DFT results

[r2SCAN] Co2NiCdN in No. 123, on the lattice of Co2NiZnN: computed band gap Eg = 0.00 eV
[HSE06] Cu2Ga2TeSe3 in C2: computed band gap Eg = 1.30 eV
[Hartree-Fock] indium monoselenide in No. 12, -4.5% uniaxial strain along [001]: computed band gap Eg = 7.09 eV; vs expt.: unstrained InSe (phase not stated): band gap 1.3 eV (298 K, direct, bulk)
[r2SCAN+rVV10] MgPd5Al4 in No. 123: computed band gap Eg = 0.00 eV